DFT results

Be2CrO4H (R-3m); r²SCAN+rVV10; largest atomic moment 2.30 μB; magnetisation 0.00 T; lead of parallel spins over the best other order -140.9 meV per magnetic atom